Task: estimate the PBE0-D3(BJ)/SMD//B3LYP-D4 result for the aqueous cleavage of the Si-Si bond of SiH2(OH)-SiH2BH3⁻ (a cluster model of boron-doped silicon) by HF2⁻ (3 further explicit waters, etchant at 1 mol/L, associative path) (remark: this method missed its lab check; the change with temperature is unreliable; continuum solvation is poor at so high a charge).
Answer: log10(k_Eyring/s⁻¹) per bond at 80 °C with 1 mol/L etchant -7.9

Task: estimate the ωB97M-V/C-PCM//B3LYP-D4 result for the aqueous cleavage of the Si-Si bond of Si(OH)-Si under the dimer of a nine-atom cage cut from Si(100) and capped with H (a cluster model of silicon) by F⁻ (3 further explicit waters, etchant at 1 mol/L, associative path) (remark: this method missed its lab check; the change with temperature is unreliable).
Answer: log10(k_Eyring/s⁻¹) per bond at 80 °C with 1 mol/L etchant 5.0

Task: estimate the ωB97M-V/C-PCM//B3LYP-D4 result for the aqueous cleavage of the Si-O bond of Si(OSi(OH)3)(OH)2-OSi(OH)3 (a cluster model of SiO2) by H3PO4 (3 further explicit waters, etchant at 1 mol/L, associative path) (remark: this method missed its lab check; the change with temperature is unreliable).
Answer: log10(k_Eyring/s⁻¹) per bond at 80 °C with 1 mol/L etchant 0.7 and log10(k_Eyring/s⁻¹) per bond at 160 °C with 1 mol/L etchant 0.6

Q: What does ωB97M-V/C-PCM//B3LYP-D4 give for the cleavage of the Si–N bond by aqueous F⁻ in the Si(CH2SiH3)(OH)2-NHSiH3 cluster model of SiCN (3 further explicit waters, etchant at 1 mol/L, associative path) (remark: this method missed its lab check; the change with temperature is unreliable; ωB97M-V's Si-N barriers are far below those from measured etch rates)?
A: The log10(k_Eyring/s⁻¹) per bond at 80 °C with 1 mol/L etchant is -0.3.

Task: estimate the ωB97M-V/C-PCM//B3LYP-D4 result for the wet-chemical oxidation of the Ge-H bond in a Ge(SiH3)F2-H cluster representing SiGe by aqueous HO2⁻ (3 further explicit waters, etchant at 1 mol/L, multistep oxidation) (remark: this method missed its lab check; the change with temperature is unreliable; probably too high, as this functional overestimates saddles with a long O-O bond; ωB97M-V's barriers for Ge and SiGe are far above those from measured etch rates).
Answer: log10(k_Eyring/s⁻¹) per bond at 80 °C with 1 mol/L etchant -5.8

Q: What does LC-ωPBE-D3(BJ)/SMD//B3LYP-D4 give for the aqueous reaction of the HF2⁻ ion with Ge(OH)3-NHGe(OH)3 (a model cluster for the oxidised surface of germanium nitride) that breaks the Ge–N bond (3 further explicit waters, etchant at 1 mol/L, associative path) (remark: this method missed its lab check; the change with temperature is unreliable)?
A: The log10(k_Eyring/s⁻¹) per bond at 80 °C with 1 mol/L etchant is 6.7.

Task: estimate the LC-ωPBE-D3(BJ)/SMD//B3LYP-D4 result for HF2⁻-mediated Hf–O bond cleavage in the Hf(OH)3-OSi(OH)3 cluster model of hafnium silicate in aqueous solution (3 further explicit waters, etchant at 1 mol/L, a path on which the metal first binds the new group) (remark: this method missed its lab check; the change with temperature is unreliable; rough, as its top isn't a saddle; the metal has fewer neighbors than in many solids, so may react far more easily than its film; the metal may hold too few waters; ωB97M-V's barriers on metals are below measured ones; forms with a further bridge, which can be much lower, were left out).
Answer: log10(k_Eyring/s⁻¹) per bond at 80 °C with 1 mol/L etchant 4.1

Q: What does PBE0-D3(BJ)/SMD//B3LYP-D4 give for the aqueous cleavage of the Si-O bond of SiH2(SiH3)-OH (a cluster model of silicon) by F⁻ (3 further explicit waters, etchant at 1 mol/L, associative path) (remark: this method missed its lab check; the change with temperature is unreliable; rough, as its top isn't a saddle)?
A: The log10(k_Eyring/s⁻¹) per bond at 80 °C with 1 mol/L etchant is -0.5.

Q: What does DLPNO-CCSD(T)/CBS//B3LYP-D4 plus ωB97M-V/SMD solvation give for the cleavage of the Si–H bond in the silicon cluster model SiH(SiH3)2–H by H3PO4 in aqueous solution (3 further explicit waters, etchant at 1 mol/L, direct path with no adduct) (remark: this method missed its lab check; the change with temperature is unreliable)?
A: The log10(k_Eyring/s⁻¹) per bond at 80 °C with 1 mol/L etchant is -7.6 and the log10(k_Eyring/s⁻¹) per bond at 160 °C with 1 mol/L etchant is -5.5.

Task: estimate the ωB97M-V/C-PCM//B3LYP-D4 result for H2SO4-promoted Si–N hydrolysis of the silicon nitride model cluster Si(NH2)3-NHSiH3 in water (3 further explicit waters, etchant at 1 mol/L, its parts already together, associative path) (remark: this method missed its lab check; the change with temperature is unreliable; probably overstates the barrier, as another protonated group would leave first; another path, with a much lower barrier, may be taken instead; ωB97M-V's Si-N barriers are far below those from measured etch rates).
Answer: log10 k (Eyring, per bond, k in s⁻¹, 80 °C, 1 M preassociated etchant) 7.4 and log10 k (Eyring, per bond, k in s⁻¹, 160 °C, 1 M preassociated etchant) 8.4

Q: What does r2SCAN-D4/SMD//B3LYP-D4 give for Si–Si bond rupture in aqueous medium with HF as the etching species (silicon represented by the cluster SiH2F–SiH3) (3 further explicit waters, etchant at 1 mol/L, associative path) (remark: this method missed its lab check; the change with temperature is unreliable)?
A: The log10(k_Eyring/s⁻¹) per bond at 80 °C with 1 mol/L etchant is 0.0.

Task: estimate the DLPNO-CCSD(T)/CBS//B3LYP-D4 plus ωB97M-V/SMD solvation result for the aqueous cleavage of the Si-C bond of Si(OH)3-CH2Cl (a cluster model of a low-k film, as made or after a plasma) by F⁻ (3 further explicit waters, etchant at 1 mol/L, associative path) (remark: this method missed its lab check; the change with temperature is unreliable).
Answer: log10(k_Eyring/s⁻¹) per bond at 80 °C with 1 mol/L etchant -7.0